DFT results

r2SCAN on r2SCAN+rVV10 geometries run on clean m-HfO2(001), intact adsorbed SiMe4, coverage 0.95 per nm² (remark: the surface is metastable, as it has a lower form) finished: adsorbate-induced vacuum level shift relative to the adsorbate-free surface = -0.63 eV